{"compound": "fluorinated monoclinic HfO2(-111) surface with 18.3 F atoms per nm²", "system": "one impact of a neutral 25 eV Ar atom, incident along the normal, aimed at a point 0.1 Å from the middle of the widest gap between the top atoms, on a line that passes 1.73 Å from F 1.0 Å above the top and 1.85 Å from F 0.3 Å above the top, slab at 0 K, depths below the host's highest atom, negative above it", "method": "r²SCAN molecular dynamics", "remark": "one trajectory, not a mean", "kinetic energy carried by the projectile 39 fs into the trajectory [eV]": 8.95, "kinetic energy carried by the projectile 48.8 fs into the trajectory [eV]": 8.39, "kinetic energy carried by the projectile 59.2 fs into the trajectory [eV]": 8.23, "kinetic energy carried by the projectile 69.4 fs into the trajectory [eV]": 8.30, "kinetic energy carried by the projectile 79.7 fs into the trajectory [eV]": 8.27, "kinetic energy carried by the projectile 90 fs into the trajectory [eV]": 8.25}
{"compound": "OH adlayer on the Si-terminated CoSi2(111) surface", "system": "simulation cell of 1.12 nm² in the surface plane", "method": "optB88-vdW//rev-vdW-DF2", "remark": "not checked against measurements; lies above a mixture of thinner and denser layers in rev-vdW-DF2", "mean formation energy per adsorbate at 3.6 per nm², against H2O(g) and H2(g) [eV]": -0.95}
{"compound": "pristine free-standing hexagonal SiO2 bilayer with one N atom on it", "system": "at its deepest site", "method": "RPBE-D3(0) on r²SCAN+rVV10 geometries", "remark": "a lower state that displaces an atom of the sheet isn't counted", "total magnetic moment μ_tot (spin contribution) [Bohr magnetons]": 3}
{"compound": "Cu2O(100) with 5.6×10¹⁴ cm⁻² bridging OH (copper native oxide model)", "system": "reaction O-[C3H9Si]* + MoCl5 → O-MoCl4* + [C3H9Si]Cl at a full inhibitor layer of (dimethylamino)trimethylsilane (bound by SiMe3(NMe2) + H* → SiC3H9* + C2H7N; 2.8 per nm²), less one molecule per cell,, lateral cell area: 1.43 nm²", "method": "optB88-vdW//r²SCAN+rVV10", "remark": "not checked against measurements; an unconfirmed saddle", "transition-state energy relative to the separated reactants [eV]": 0.21, "activation energy from the adsorbed state [eV]": 2.03}